First-principles data

DFT-PBEsol gives GaAl2As3 in P3m1 (remark: doubtful) an ε(0) of 13.

revPBE gives PbSb$_2$Te$_4$ in I-4m2 (at 3 GPa) an average volume per atom of 34 Å³/atom.